gaseous MoCl4(NCMe), name: (acetonitrile)tetrachloromolybdenum; binary-encounter-Bethe (BEB) theory on G0W0 levels//ωB97X-D3(BJ) (remark: not checked against measurements); k_iz (Maxwellian, T_e = 2 eV) 7.5e-16 m³/s; k_iz (Maxwellian, T_e = 3 eV) 6e-15 m³/s; k_iz (Maxwellian, T_e = 5 eV) 3.8e-14 m³/s; k_iz (Maxwellian, T_e = 10 eV) 1.9e-13 m³/s
non-crystalline Y2O3, reaction Y-O + HBr → Y-Br + H-O of one molecule with one Y-O bond, at one 2.2 Å bond picked as typical, with the attacked Y bonded to 6 O, and the leaving O to 4 Y at angles of 104°, 106° and 134° to the bond; r2SCAN+rVV10 (remark: a learned potential made the glass; other bonds change too; the molecule falls apart with no barrier; the attacked bond doesn't fully break); change in zero-point energy on reaction (from the free molecule and the empty glass) 0.17 eV
amorphous In-Zn oxide (In:Zn = 2:1), Zn atom (bonded to 4 O and 1 H; to 4 O without the defect; 2.06 Å from the defect) at interstitial H (charge -1; as H on metal; nearest metals Zn at 1.9 Å, In at 2.0 Å, Zn at 2.1 Å, Zn at 2.8 Å and In at 3.3 Å); r2SCAN (remark: such values missed their lab check; a learned potential made the glass; usually not the lowest form at this charge); C_Q(⁶⁷Zn) -11.1 MHz; EFG asymmetry parameter η 0.82
a-In–Ga–Zn–O with cation ratio In:Ga:Zn = 2:1:1, O atom (bonded to 3 In and 1 Ga; 3.41 Å from the defect) at an O vacancy with one H 3.4 Å away (charge -1; as H on metal; the missing O was bonded to 3 In and 1 Zn; the metals nearest to the vacant site are Ga at 1.6 Å, In at 1.7 Å, In at 2.4 Å, Zn at 3.0 Å and In at 3.6 Å); r2SCAN (remark: such values missed their lab check; a learned potential made the glass; metals trap two of the electrons, and in HSE06 such forms are almost never as stable as charge +1); oxygen-17 quadrupolar coupling C_Q 1.83 MHz; EFG asymmetry parameter η 0.46